{"compound": "mono-F-terminated Si(100)-(2×1) (one F bonded to each dimer atom)", "system": "etch step F(g) → F (on its neighbour Si), with the surface's Si-Si parted (the first reaction of F• near the Si-Si dimer bond of (*O)(*Si)(*SiF)SiF; O inserted in one of its back bonds), simulation cell with a 1.18 nm² cross-section parallel to the surface", "method": "r2SCAN+rVV10", "remark": "its electronic state is in doubt", "ΔZPE of reaction (separated reactants → product) [eV]": 0.05}
{"compound": "a-InGaO (In:Ga = 3:1)", "system": "O atom (bonded to 1 In and 1 Ga at 1.80 to 2.07 Å), quenched, defect-free, sample ID 8", "method": "HSE06 on r2SCAN geometries", "remark": "such values missed their lab check; a learned potential made the glass", "nuclear quadrupole coupling constant C_Q of ¹⁷O [MHz]": -6.10}
{"compound": "near-interface Si vacancy in Al2O3/Si(001)", "system": "0.4 Å into the Si from interface 2, the lower (001) face of Si against Al2O3, at a site bonded to 2 O + 2 Si", "method": "r²SCAN", "remark": "one site in one model; one charge is only metastable; includes a wider rearrangement of the stack; the carrier is trapped on other atoms nearby; its rebonding leaves an atom further out short of a bond; not converged with the cell's size; the same calculation in HSE06 missed its lab check", "E(+1/0) − EV, with EV of Si [eV]": -0.46}
{"compound": "NiSi2", "space_group": "Fm-3m, #225", "system": "V_Si–N_i, in a hole beside the vacant site", "method": "RPBE + defect scattering theory", "remark": "not checked against measurements; the real crystal may never be dilute in its defects", "Δρ0/c in the dilute limit [μΩ cm per at.%]": 31.5}
{"compound": "the reaction Ni(CH2CHCH2)2(g) + 17/2 O2(g) → Ni(s) + 6 CO2(g) + 5 H2O(g)", "method": "r2SCAN+rVV10//rev-vdW-DF2", "remark": "this method missed its lab check, putting depositions too far uphill", "electronic energy of reaction [eV]": -36.35, "Gibbs free energy change at 200 °C for gaseous reactants and products each at 1 bar [eV]": -36.79, "Gibbs free energy change at 300 °C for gaseous reactants and products each at 1 bar [eV]": -36.94, "Gibbs free energy change at 400 °C for gaseous reactants and products each at 1 bar [eV]": -37.10}
{"compound": "amorphous InGaZnO4 with 6.9 OH per nm²", "system": "band of the Si-O stretch of O bonded to Ga and Si (one mode per cell) at the reacting site before the step O-H* + O-Si(SiCl3)Cl2* → (O)2Si(SiCl3)Cl* + HCl (earlier: Si2Cl6 binds at O-H and loses Cl as HCl; SiCl3 = trichlorosilyl), 1.2 nm² cell", "method": "rev-vdW-DF2", "remark": "not checked against measurements; one small patch, and a learned potential made the glass", "infrared band strength per cell for out-of-plane polarisation [km/mol]": 35}
{"compound": "hydroxyl-bearing (111) face of In2O3 (bixbyite structure) with 3.4 OH per nm² in bridging sites", "system": "band of the bend of OH bonded to two In (one mode per cell) at the reacting site before the step O-H* + HfCl4 → O-HfCl3* + HCl, cell covering 1.8 square nanometres", "method": "PBEsol", "remark": "not checked against measurements", "infrared band strength per cell for out-of-plane polarisation [km/mol]": 0.2}
{"compound": "α-Al2O3", "system": "H_i–Si_Al, spin state with total moment 0 μB for defect charge 0 and 1 μB for defect charge -1", "method": "HSE06", "remark": "such values missed their lab check", "E_rel (q = 0, from the q = -1 geometry) [eV]": 1.77, "mean number of phonons emitted (Huang–Rhys factor) on relaxing in charge state 0 from the charge -1 geometry": 24, "effective mode energy in charge state 0, one-dimensional 0/-1 configuration coordinate [meV]": 68, "E_rel (q = -1, from the q = 0 geometry) [eV]": 1.76, "mean number of phonons emitted (Huang–Rhys factor) on relaxing in charge state -1 from the charge 0 geometry": 24, "effective mode energy in charge state -1, one-dimensional 0/-1 configuration coordinate [meV]": 67}
{"compound": "a-InZnO (In:Zn = 2:1)", "system": "O atom (bonded to 4 In and 1 Zn; to 3 In and 1 Zn without the defect; 2.90 Å from the defect) at an O vacancy with one H 3.8 Å away (charge -1; as H on metal; the missing O was bonded to 3 In and 1 Zn; the metals nearest to the vacant site are Zn at 1.8 Å, In at 1.8 Å, In at 2.2 Å, Zn at 2.9 Å and In at 3.2 Å)", "method": "r²SCAN", "remark": "such values missed their lab check; a learned potential made the glass; it may ionize in a larger cell; metals trap two of the electrons, and in HSE06 such forms are almost never as stable as charge +1", "nuclear quadrupole coupling constant C_Q of ¹⁷O [MHz]": -1.93, "ηQ": 0.64}
{"compound": "wurtzite GaN", "system": "Si_Ga–Al_Ga, charge +1, Cs symmetry, local vibrational mode: the 9th highest of 9 found about its light atoms, in a phonon gap", "method": "r²SCAN", "remark": "its lab check passed, but had no case like this; further local modes may be missing", "harmonic wavenumber [1/cm]": 387, "harmonic frequency with the defect's ²⁸Si replaced by ³⁰Si [1/cm]": 384}
{"compound": "layered hexagonal (held flat) Zn0.67Mg0.33O with Li on 4.17% of the cation sites and compensating vacancies on 2.08% of the O sites", "system": "stress-free, one quasi-random Zn30Mg16Li2O47 cell", "method": "r2SCAN+rVV10", "Bader charge of Zn (average) [e]": 1.30, "Bader charge of Mg (average) [e]": 1.74, "Bader charge of Li (average) [e]": 0.89, "Bader charge of O (average) [e]": -1.46}
{"compound": "HfO2 on SiO2 (both amorphous)", "system": "O atom (bonded to 1 O at 1.44 Å and 2 Hf at 2.14 Å; 2.5 Å from the defect's centre; 1.0 Å into the amorphous HfO2 from the interface) at interstitial O (charge 0; 0.7 Å into the amorphous SiO2 from the interface) in a stack", "method": "HSE06", "remark": "one small model of the interface; includes a wider rearrangement of the stack; atoms move off their sites", "net charge on O from ground-state IAO population analysis [e]": -0.40}
{"compound": "4H-SiC", "space_group": "P63mc", "system": "Ti on Si's site next to interstitial N, 4H polytype, charge +2, spin 1/2, on the quasi-cubic site of Si, about Cs symmetry, nucleus: N with 1 C at 1.26 Å, 1 Si at 1.83 Å and 1 Ti at 2.15 Å, part of the defect and with the most spin", "method": "r2SCAN on HSE06 geometries", "remark": "in a test radical the isotropic part was over 25% off the all-electron value", "¹⁴N Fermi contact hyperfine constant [MHz]": 34.1, "nitrogen-14 anisotropic hyperfine parameter (A∥ − a)/2 [MHz]": 28.2}
{"compound": "Nb_W+P_Se complex, two substituents on neighbouring sites, in isolated free-standing monolayer 2H-WSe2", "method": "r2SCAN+rVV10 + spin-orbit coupling", "remark": "such values missed their lab check", "ε(-/2-) − Ev [eV]": 1.26, "Ec − ε(-/2-) [eV]": 0.15, "ε(-1/-2) vs. vacuum [eV]": -3.82}
{"compound": "Ag_i point defect near the interface of a-HfO2 on a-InGaZn4O7", "system": "3.7 Å into the amorphous InGaZn4O7 from interface 2, bonded to 4 O at charge +5, bonded to 3 O + 3 Zn at charge +1, Fermi level at the VBM of amorphous InGaZn4O7, against fcc Ag", "method": "HISS", "remark": "one site in one model; includes a wider rearrangement of the stack; the defect moves or rebonds away from this site; not converged with the cell's size; its depth differs with its charge; a hybrid's energy for a metal is a doubtful reference; not checked against measurements", "E^f (q = +5) [eV]": -7.12}
{"compound": "monoclinic ZrO2(-111), initially bare, with O replaced by 2 Cl at 3.0 per nm²", "system": "recoil ejection of Zr from the surface, kick along the outward normal to the Zr atom, which has 4 Zr-O and 2 Zr-Cl bonds to the surface and lies 2.35 Å below the highest atom, 1.33 nm² cell at 0 K, one trajectory after a recoil of 20.5 eV, the departing fragment being the kicked atoms with any ligands that hung on them, less any that have broken away", "method": "r2SCAN molecular dynamics", "remark": "may be off, as the trajectory didn't conserve energy well", "sphere-projected magnetic moment of the leaving fragment at 8.25 fs [μB]": 0.00, "sphere-projected magnetic moment of the leaving fragment at 17.34 fs [μB]": 0.00, "sphere-projected magnetic moment of the leaving fragment at 25.81 fs [μB]": 0.00, "sphere-projected magnetic moment of the leaving fragment at 37.09 fs [μB]": 0.00, "sphere-projected magnetic moment of the leaving fragment at 51.83 fs [μB]": 0.00, "sphere-projected magnetic moment of the leaving fragment at 69.99 fs [μB]": 0.00}
{"compound": "gas-phase ligand exchange MoOCl4 + Al(N(CH3)2)3 → MoO(N(CH3)2)Cl3 + Al(N(CH3)2)2Cl", "method": "transition-state theory with Eckart tunneling on PBE0-D3(BJ)//ωB97X-D3(BJ) (ωB97X-V for some structures)", "remark": "not checked against measurements; in ωB97M-V at 300 °C it's limited by collisions, so only an upper bound; overstated, as the saddle lies below the reactants", "base-10 logarithm of the limiting high-pressure rate constant k∞ in cm³ molecule⁻¹ s⁻¹ at 100 °C": -9.7, "base-10 logarithm of the limiting high-pressure rate constant k∞ in cm³ molecule⁻¹ s⁻¹ at 200 °C": -9.6, "base-10 logarithm of the limiting high-pressure rate constant k∞ in cm³ molecule⁻¹ s⁻¹ at 300 °C": -9.6, "base-10 logarithm of the limiting high-pressure rate constant k∞ in cm³ molecule⁻¹ s⁻¹ at 400 °C": -10.0}
{"compound": "tetragonal TiSrO3", "space_group": "I4/mcm, #140", "system": "Re_Ti, spin-1 center in the +1 charge state, symmetry close to C1", "method": "r2SCAN on HSE06 geometries", "remark": "some of the distortion may be the host's own", "combined contribution of all oxygen atoms to the net spin magnetisation [electrons]": 0.51, "combined contribution of all rhenium atoms to the net spin magnetisation [electrons]": 1.19, "combined contribution of all strontium atoms to the net spin magnetisation [electrons]": 0.02, "combined contribution of all titanium atoms to the net spin magnetisation [electrons]": 0.27}
{"compound": "amorphous Ga-Zn oxide (Ga:Zn = 1:5)", "system": "O atom (neighbours Ga at 1.88 Å (which has 4 O), Zn at 1.94 Å (4 O), Zn at 2.05 Å (4 O), Zn at 2.27 Å (4 O); 2.79 Å from the defect) at an O vacancy (charge +2; the missing O was bonded to 4 Zn; nearest metals Zn at 2.1 Å, Zn at 2.6 Å, Zn at 2.7 Å, Zn at 2.8 Å and Zn at 3.4 Å), 1 eV broadening, energy scale calibrated to ZnO's measured peak", "method": "r2SCAN with half a core hole", "remark": "not checked against measurements; a learned potential made the glass", "O K-edge absorption intensity at the top of peak 1 of 4 (as a cross section) [Mb]": 0.97, "cross section at the 2nd of 4 maxima in the O K-edge NEXAFS [Mb]": 0.94, "σ_peak (O K-edge XAS, peak 3 of 4) [Mb]": 0.75, "O K-edge absorption cross section at the 4th of 4 peaks [Mb]": 0.44}
{"compound": "Ti(CH3CH(CH3)O)4 adsorbed on Si-terminated C54-TiSi2(111) precovered with 3.3 N(CH3)2 per nm²", "system": "1.82 nm² of surface per periodic cell", "method": "optB88-vdW//rev-vdW-DF2", "remark": "the same calculation in rev-vdW-DF2 missed its lab check on clean surfaces", "E_ads (negative if bound) [eV]": -1.19}
{"compound": "intermediate of the gas-phase ligand exchange TaH3Cp2 + AlCl3 → TaH3CpCl + AlCpCl2", "system": "on the singlet surface, new bonds made with the old ones still present", "method": "PW6B95-D3(BJ)//ωB97X-D3(BJ)", "remark": "not checked against measurements", "enthalpy minus the summed enthalpies of the isolated reactants, all at 298 K [kJ mol⁻¹]": 47.7}
{"compound": "product complex of the gas-phase ligand exchange V(N(CH3)2)4 + AlH3 → VH(N(CH3)2)3 + AlH2(N(CH3)2)", "system": "doublet state", "method": "ωB97M-V//ωB97X-D3(BJ)", "remark": "not checked against measurements", "enthalpy minus the summed enthalpies of the isolated reactants, all at 298 K [kJ mol⁻¹]": -145.6}
{"compound": "the second transition state in the aqueous cleavage of the Si-C bond of SiF3-CH2F (a cluster model of a low-k film, as made or after a plasma) by HF", "system": "3 further explicit waters, etchant at 1 mol/L, associative path; at this point: Si-C breaks and H transfer", "method": "ωB97M-V/SMD//B3LYP-D4", "Si–C(leaving group) Wiberg bond index": 0.34, "q_IAO(central Si) [e]": 1.97, "q_IAO(leaving C) [e]": -0.41}
{"compound": "bare Cu(111)", "system": "N atom (in C4H12N2Ti; bonded to 2 C and Ti; one of 2 alike) of the adsorbed product of the step Ti(NMe2)3* → Ti(NMe2)2* + NMe2* (earlier: Ti(NMe2)4 dissociates at its bond to NMe2), coverage 1.14 per nm²", "method": "r2SCAN ΔSCF on r2SCAN+rVV10 geometries", "remark": "not checked against measurements; the product may have lower forms; the hole is probably overscreened in this small cell", "N 1s BE shift vs. N bonded to 2 C and Ti in Ti(NMe2)4(g) (adsorbate-free surface WF added) [eV]": 0.09, "final-state (screening) part of the N 1s shift (relative to N bonded to 2 C and Ti in gaseous Ti(NMe2)4, after adding the adsorbate-free surface's work function) [eV]": -2.09}
{"compound": "reaction Si2Cl6* → 2 SiCl3* on Ni/Si-terminated NiSi(111) precovered with 6.9 CO per nm²", "system": "1.16 nm² of surface per periodic cell", "method": "harmonic transition-state theory on optB88-vdW//rev-vdW-DF2", "remark": "the same calculation in rev-vdW-DF2 missed its lab check on clean surfaces' barriers; the surface itself rearranges; only an estimate, as no saddle converged; may be too fast, as any rise to the separated fragments isn't counted", "lg(k_fwd/s⁻¹) at 200 °C": -14.6, "lg(k_fwd/s⁻¹) at 300 °C": -9.9, "lg(k_fwd/s⁻¹) at 400 °C": -6.6, "log10(reaction probability per collision from the gas) at 300 °C, site blocking by the layer ignored": -20.3}
{"compound": "beta-Si3N4", "system": "vanadium-on-Si substitution, charge 0, spin 1/2, about Cs symmetry, nucleus: N with 2 Si at 1.72 Å and 1 V at 1.87 Å, 1.87 Å from the atom with the most spin", "method": "HSE06", "PAW-sphere p spin population of the atom [electrons]": 0.009}
{"compound": "aqueous [Hf(C2H3O2)2(H2O)4]²⁺", "system": "dodecahedral, singlet, ligand bound by 4 carboxyl O; ligand, in any protonation state: acetate", "method": "B3LYP-D4/C-PCM with no outer waters", "length of the O–H bond to the most positive H atom [angstrom]": 0.972, "vibrational ZPE [kJ mol⁻¹]": 524.9, "number of atoms directly bonded to the hafnium atom": 8}
{"compound": "adsorbate-free Ag(111) surface", "system": "ordered monolayer of the phosphonic acid C6H2F5O3P (R-PO(OH)2 → RPO3H* + ½ H2, R = pentafluorophenyl), molecular coverage 3.97 nm⁻², 2 per periodic cell", "method": "rev-vdW-DF2", "remark": "this kind of calculation missed its lab check; such tilts were far too large", "mean chain tilt from the substrate normal [deg]": 8.5}
{"compound": "dissociation of SiCl4* into SiCl3* and Cl* on the Si-terminated NbSi2(10-12) surface precovered with 13.7 Si atoms/nm²", "system": "1.53 nm² of surface per periodic cell", "method": "RPBE//rev-vdW-DF2", "remark": "the layer has a lower arrangement that the search missed; it binds differently on the clean surface", "transition-state energy relative to that on the clean surface, both referenced to the gas phase [eV]": -0.14}
{"compound": "initially unpassivated ruthenium (10-10) surface with iodine adsorbed to an areal density of 4.4 atoms/nm²", "system": "reaction 1/2 I2(g) → I(surface), simulation cell with a 0.92 nm² cross-section parallel to the surface", "method": "RPBE//r2SCAN+rVV10", "remark": "r2SCAN+rVV10 missed its lab check; r2SCAN+rVV10's magnetism here may be an artefact", "ΔEr averaged over coverage from 0 to this value [eV]": -1.90, "mean ΔE_rxn from 2.2 nm⁻² up to this coverage [eV]": -1.91}
{"compound": "gaseous AlCl2(NCO)", "system": "name: dichloro(isocyanato)aluminium", "method": "binary-encounter-Bethe (BEB) theory on G0W0 levels//ωB97X-D3(BJ)", "remark": "not checked against measurements", "electron energy at the peak of the ionisation cross section [eV]": 76}
{"compound": "adsorbate-free Al(111) surface", "system": "ordered monolayer of the thiol C7H8S (R-SH → RS* + ½ H2, R = benzyl)", "method": "optB88-vdW on rev-vdW-DF2 geometries", "remark": "this kind of calculation missed its lab check", "grafting density giving the lowest per-molecule energy (of 3.63, 4.15 and 4.84) [molecules/nm²]": 3.63}